Calculated properties

Calculations on the reaction MoCl5 → MoCl4* + Cl* at a full inhibitor layer of butylphosphonic acid (bound by BuPO3H2 + OH* → PC4H10O3* + H2O; 1.4 per nm²) on amorphous WO3 with 4.1 OH per nm² (a model of tungsten's native oxide) (1.46 nm² cell, gas at 10 Pa) with transition-state theory on optB88-vdW//r2SCAN+rVV10 (remark: not checked against measurements; from a constrained structure, not a true saddle; one patch of a glass that a learned potential made; the top may be a constrained point on the way into the layer; with estimated vibrations) yield a log10 of the rate constant of the reaction from the adsorbed state in s⁻¹ (400 °C) of 8.6.
With transition-state theory on optB88-vdW//r2SCAN+rVV10, we obtain for the reaction O-H* + TiBr4 → O-TiBr3* + HBr at a full inhibitor layer of (dimethylamino)trimethylsilane (bound by SiMe3(NMe2) + H* → SiC3H9* + C2H7N; 2.8 per nm²) on amorphous SiO2 with 4.1 OH per nm² (1.45 nm² cell, gas at 10 Pa) (remark: not checked against measurements; one patch of a glass that a learned potential made; the slab has a lower form; with estimated vibrations) a log10 of the rate constant of the reaction from the adsorbed state in s⁻¹ (400 °C) of -3.5.
With transition-state theory on optB88-vdW//r2SCAN+rVV10, we obtain for the reaction [C4H7O2]* + Ru(EtCp)2 → EtCp* + [C4H7O2]Ru(EtCp)* (Ru(EtCp)2 = bis(ethylcyclopentadienyl)ruthenium) at a full inhibitor layer of butanoic acid (bound by nPrCOOH → C4H7O2* + ½ H2; 6.1 per nm²), less one molecule per cell, on bare Cu(111) slab (1.48 nm² cell, gas at 10 Pa) (remark: not checked against measurements; a surface atom is drawn up, over an unknown barrier; from a constrained structure, not a true saddle; with estimated vibrations) a log10 of the rate constant of the reaction from the adsorbed state in s⁻¹ (250 °C) of -38.3.
Calculations on the reaction HfCl4 → HfCl3* + Cl* at a full inhibitor layer of butanethiol (bound by BuSH → C4H9S* + ½ H2; 5.0 per nm²), less one molecule per cell, on (2×1)-O/Mo(110) with 1/2 ML of O at 3-fold sites (1.82 nm² cell, gas at 10 Pa) with transition-state theory on rev-vdW-DF2//r2SCAN+rVV10 (remark: not checked against measurements; from a constrained structure, not a true saddle; the inhibitors move aside, over an unknown barrier; the reference layer relaxed to a lower form; the top may be a constrained point on the way into the layer; with estimated vibrations) yield a log10 of the rate constant of the reaction from the adsorbed state in s⁻¹ (250 °C) of 9.8.
Calculations on the reaction Ru(tmm)(CO)3 → Ru(tmm)(CO)2* + CO (Ru(tmm)(CO)3 = tricarbonyl(trimethylenemethane)ruthenium) at a full inhibitor layer of butylphosphonic acid (bound by BuPO3H2 + OH* → PC4H10O3* + H2O; 4.7 per nm²) on amorphous Ta2O5 with 4.7×10¹⁴ OH/cm² (1.27 nm² cell, gas at 10 Pa) with transition-state theory on ωB97M-V//r2SCAN+rVV10 (remark: not checked against measurements; a structure isn't fully relaxed; from a constrained structure, not a true saddle; one patch of a glass that a learned potential made; other bonds change too; the inhibitors move aside, over an unknown barrier; the slab has a lower form; with estimated vibrations) yield a log10 of the rate constant of the reaction from the adsorbed state in s⁻¹ (250 °C) of -83.4.
With transition-state theory on optB88-vdW//r2SCAN+rVV10, we obtain for the reaction O-H* + Ru(tmm)(CO)3 → O-Ru(CO)3(tmm·H)* (Ru(tmm)(CO)3 = tricarbonyl(trimethylenemethane)ruthenium) at a full inhibitor layer of (dimethylamino)trimethylsilane (bound by SiMe3(NMe2) + H* → SiC3H9* + C2H7N; 2.8 per nm²), less one molecule per cell, on wurtzite CoO(0001) with 5.7 bridging OH per nm² (a model of native cobalt oxide) (1.40 nm² cell, gas at 10 Pa) (remark: not checked against measurements; this method nearly closes the oxide's gap; with estimated vibrations) a log10 of the rate constant of the reaction from the adsorbed state in s⁻¹ (250 °C) of -1.7.
With transition-state theory on optB88-vdW//r2SCAN+rVV10, we obtain for the reaction Mo(NtBu)2(NMe2)2 → C12H29MoN4* + H* (by C-H scission; Mo(NtBu)2(NMe2)2 = bis(tert-butylimido)bis(dimethylamido)molybdenum) on disordered RuO2 layer on Ru(0001), with 3.8 OH per nm² (a model of ruthenium's native oxide) (1.57 nm² cell, gas at 10 Pa) (remark: r2SCAN+rVV10 missed its lab check on sticking probabilities; includes a change of the surface's moments; its electronic state is in doubt; one patch of a glass that a learned potential made; with estimated vibrations) a log10 of the rate constant of the reaction from the adsorbed state in s⁻¹ (250 °C) of 2.8.
With transition-state theory on optB88-vdW//r2SCAN+rVV10, we obtain for the reaction O-H* + Hf(MeCp)2Me2 → O-Hf(MeCp)2Me* + CH4 (Hf(MeCp)2Me2 = dimethylbis(methylcyclopentadienyl)hafnium) at a full inhibitor layer of acetylacetone (enol) (bound by Hacac + OH* → C5H7O2* + H2O; 3.3 per nm²) on amorphous HfO2 with 6.7×10¹⁴ OH/cm² (1.19 nm² cell, gas at 10 Pa) (remark: not checked against measurements; from a constrained structure, not a true saddle; one patch of a glass that a learned potential made; with estimated vibrations) a log10 of the rate constant of the reaction from the adsorbed state in s⁻¹ (250 °C) of -23.5.
With transition-state theory on rev-vdW-DF2//r2SCAN+rVV10, we obtain for the reaction MoH(C5H5)2* + H2 → MoH2(C5H5)* + CpH on O-MoH(C5H5)2*-modified a-TiO2 (4.1 OH per square nanometre), the chemisorbed product of O-H* + MoCp2H2 → O-MoH(C5H5)2* + H2 (1.46 nm² cell, gas at 10 Pa) (remark: not checked against measurements; a lower path may exist; one patch of a glass that a learned potential made; the adsorbed and transition states count from slightly different forms of the surface; the reference surface relaxed to a lower form; the surface rearranged as it relaxed; with estimated vibrations) a log10 of the rate constant of the reaction from the adsorbed state in s⁻¹ (250 °C) of -5.6.
With transition-state theory on rev-vdW-DF2//r2SCAN+rVV10, we obtain for the reaction N-H* + HfCp(NMe2)3 → N-Hf(NMe2)3* + CpH (HfCp(NMe2)3 = (cyclopentadienyl)tris(dimethylamido)hafnium) on Si(100)-(2×1), with one NH2 and one H on each dimer, and every NH2 on the same side of the row (1.18 nm² cell, gas at 10 Pa) (remark: this method missed its lab check on sticking probabilities; a higher saddle may lie on the way; crowded by its periodic images; with estimated vibrations) a log10 of the rate constant of the reaction from the adsorbed state in s⁻¹ (250 °C) of -3.1.
With transition-state theory on ωB97M-V//r2SCAN+rVV10, we obtain for the reaction [C6H5N]H* + Zr(NMe2)4 → [C6H5N]Zr(NMe2)3* + HNMe2 (Zr(NMe2)4 = tetrakis(dimethylamido)zirconium) at a full inhibitor layer of aniline (bound by aniline + OH* → C6H6N* + H2O; 2.3 per nm²), less one molecule per cell, on hydroxylated m-ZrO2(-111) slab carrying 4.5 bridging OH per nm² (1.33 nm² cell, gas at 10 Pa) (remark: not checked against measurements; with estimated vibrations) a log10 of the rate constant of the reaction from the adsorbed state in s⁻¹ (250 °C) of 0.0.
With transition-state theory on HSE06-D3(BJ)//r2SCAN+rVV10, we obtain for the reaction MoF6 → MoF5* + F* on GaN(0001), with OH on three in four of the top Ga atoms and H2O on the rest (1.05 nm² cell, gas at 10 Pa) (remark: r2SCAN+rVV10 missed its lab check on sticking probabilities; includes a surface proton's move; other bonds change too; the polar slab has an unscreened field; the saddle may be that of another motion; the slab has a lower form; with estimated vibrations) a log10 of the rate constant of the reaction from the adsorbed state in s⁻¹ (250 °C) of 0.5.
Calculations on the reaction RuCp2 → Ru(C5H5)* + C5H5* (RuCp2 = bis(cyclopentadienyl)ruthenium) on (2×1)-O/W(110) with 1/2 ML of O at 3-fold sites (1.13 nm² cell, gas at 10 Pa) with transition-state theory on rev-vdW-DF2//r2SCAN+rVV10 (remark: this method missed its lab check on sticking probabilities; a lower path may exist; the saddle may be that of another motion; with estimated vibrations) yield a log10 of the rate constant of the reaction from the adsorbed state in s⁻¹ (250 °C) of -2.6.
Calculations on the reaction O-[C3H9Si]* + Ru(EtCp)2 → O-Ru(EtCp)* + [C3H9Si]EtCp (Ru(EtCp)2 = bis(ethylcyclopentadienyl)ruthenium) at a full inhibitor layer of (dimethylamino)trimethylsilane (bound by SiMe3(NMe2) + H* → SiC3H9* + C2H7N; 3.3 per nm²), less one molecule per cell, on Si0.5Ge0.5(100), with OH on each dimer's Si and H on its Ge, on alternate sides of the row (1.22 nm² cell, gas at 10 Pa) with transition-state theory on HSE06-D3(BJ)//r2SCAN+rVV10 (remark: not checked against measurements; from a constrained structure, not a true saddle; one random arrangement of the alloy; with estimated vibrations) yield a log10 of the rate constant of the reaction from the adsorbed state in s⁻¹ (250 °C) of -40.7.
With transition-state theory on optB88-vdW//r2SCAN+rVV10, we obtain for the reaction [C6H13BO2]* + Ru(tmm)(CO)3 → [C6H13BO2]Ru(tmm)(CO)2* + CO (Ru(tmm)(CO)3 = tricarbonyl(trimethylenemethane)ruthenium) at a full inhibitor layer of pinacolborane (bound by HBpin → HBpin*; 2.2 per nm²) on clean (100)-oriented TiN surface (1.78 nm² cell, gas at 10 Pa) (remark: not checked against measurements; a structure isn't fully relaxed; from a constrained structure, not a true saddle; other bonds change too; with estimated vibrations) a log10 of the rate constant of the reaction from the adsorbed state in s⁻¹ (250 °C) of -24.8.
Calculations on the reaction Ru(EtCp)* + H2 → RuH* + EtCpH on β-Si3N4(0001) with 6.0 OH and 6.0 NH per nm², carrying the product of O-H* + Ru(EtCp)(NC4H4) → O-Ru(EtCp)* + pyrrole (1.50 nm² cell, gas at 10 Pa) with transition-state theory on rev-vdW-DF2//r2SCAN+rVV10 (remark: not checked against measurements; a spin crossing wasn't calculated; the saddle may be that of another motion; the slab has a lower form; with estimated vibrations) yield a log10 of the rate constant of the reaction from the adsorbed state in s⁻¹ (250 °C) of -25.6.